Computed values

Cl_Se (next to 3 Ba and 3 La) in BaLa2Se3 (#164) (1 in 12) was studied in AM05, where its N(E) within ~0.4 eV of E_F equals 0.497 states/eV per atom.

Within DFT-LDA, a (100)-oriented FeIr2Rh surface (#139) (5.7 Å film) is found to have a N(E) within ~0.2 eV of E_F of 1.513 states/eV per atom, a spin polarization P close to the Fermi level of -8.32 % and a largest on-site spin moment of 2.929 Bohr magnetons.

Neutral Mg_Ca (site 2 of 2) in Ca3MgO4 (#123) (32-atom cell) was studied in r²SCANh, where its calculated largest eigenvalue gap in the neighborhood of the Fermi level equals 5.328 eV and its calculated HOMO-LUMO gap equals 5.328 eV.

Within HSE, a (10-11)-oriented Ag3Cu2 surface (#166) (12.0 Å film) is found to have an electron work function of 4.07 eV.

Within r²SCAN+SOC, Ba2CoAgN (P4/mmm) is found to have a N(E) within ~0.4 eV of E_F of 0.469 states/eV per atom.

Within GGA-PBEsol, Cd_Ag in Ag3Pt (#221) (1 in 24) is found to have a substitution energy of -0.78 eV.

Within HISS, a (11-20)-oriented CrRbSe2 surface (#166) (3.8 Å film) is found to have a magnetic moment per atom of 0.75 Bohr magnetons per atom.

MgNi3PdPt4 (#42) was studied in GGA-PBEsol, where its magnetic moment per atom equals 0.20 Bohr magnetons per atom.

Ti_Sc (next to 12 Al, 3 La and 1 Sc) in Al8LaSc3 (#8) (1 in 9) was studied in r²SCAN, where its a-axis length equals 9.385 angstrom, its cell parameter along the b axis equals 5.422 angstrom, its unit-cell parameter c equals 9.504 angstrom, its avg. dopant–NN distance (16 neighbors) equals 3.236 angstrom and its per-atom volume change ΔV/V_0 equals -0.835 %.

a (001)-oriented pentamagnesium digallide surface (#15) (4.5 Å film) was studied in HSE (remark: doubtful), where its N(E) within ~0.2 eV of E_F equals 0.337 states/eV per atom.

The (11-20) surface of BaCeN2 (P63/mmc) (5.5 Å film) was studied in HSE, where its surface energy γ equals 0.85 J m-2.

Within GGA-PBEsol, Pb_Sn (site 1 of 2) in AgPd12Sn3 (#123) (1 in 6) is found to have a N(E) within ~0.4 eV of E_F of 0.699 states/eV per atom.